Computed values

Within HSE06, tetragonal HfZr2GeO8 (No. 121) is found to have a cell volume per atom of 10.9 Å³ per atom. Within r2SCAN, Ca3ZrTi2N6 (Pmmn) is found to have a bulk modulus of 124 GPa. Within HSE06, tetragonal Al2GeTe (No. 122) is found to have a formation enthalpy of -0.28 eV atom⁻¹. monoclinic U4Hf5P10 (No. 12) was studied in r2SCAN, where its maximum atomic magnetic moment μ_max equals 2.07 μ_B, its spontaneous magnetization equals 0.00 T, its unsigned degree of spin polarisation at E_F equals 0.00 % and its FM stabilisation energy against the most favourable competing order equals -9.2 meV per magnetic atom. tetragonal Al2VO4 (No. 91) (start: r²SCAN) was studied in spin-polarised G₀W₀@r2SCAN, where its G0W0 quasiparticle energy of the lowest unoccupied d level measured from E_C (r2SCAN start) equals 1.19 eV. Within r2SCAN+rVV10, a (211)-oriented surface of pyrochlore Tm2Pt2O7 (remark: a learned potential puts a cut that couldn't be used 0.56 J/m² lower; 4f levels left out) is found to have an electron affinity E_ea calculated with a semilocal XC functional of 3.48 eV and an ionization energy (IE) calculated with a semilocal XC functional of 5.46 eV. A (40-3)-oriented surface of monoclinic Co2Ta4Se13 (No. 12) (spin-unpolarized) was studied in r2SCAN+rVV10, where its work function φ equals 5.05 eV. Within r2SCAN, trigonal Zr3Ta6PbSnC7 (No. 156) is found to have a mass density of 11.54 g/cm³, an energy relative to the most stable decomposition products of 90 meV atom⁻¹, a cohesive energy per atom of 7.56 eV atom⁻¹ and a density of states at the Fermi energy of 0.36 per eV per atom. Within r2SCAN, Sc4AlN3 (P63/mmc) is found to have a shear modulus G of 112 GPa and an elastic modulus of 267 GPa. Within HSE06, BaSr(O2)2 (P4/mmm) is found to have a calculated min. direct gap of 4.17 eV and a calculated E_g (with SOC) of 4.16 eV. Within r2SCANh, orthorhombic ordered SrZr0.25Ti0.75O3 (No. 47) is found to have a cell volume per atom of 12.4 Å³ per atom. Within HSE06, triclinic PbNd6O4(PO4)4 (No. 2) (remark: 4f moments left out) is found to have a magnetization M of 0.00 Bohr magnetons per atom. Within r2SCAN, cubic NiCu12Ga3 (No. 229) is found to have a cell volume per atom of 11.9 Å³ per atom. The (0001) surface of Zr5Cd4PbB8 (P-6m2) was studied in r2SCAN, where its E_surf equals 0.13 J m⁻². Within r2SCAN, BaIr8Ga6Bi2 (P4/mmm) is found to have a shear modulus G of 55 GPa and an elastic modulus of 143 GPa. The (0001) surface of LaAlGeTe (P-3m1) was studied in r2SCAN+rVV10, where its E_surf equals 0.15 J m⁻².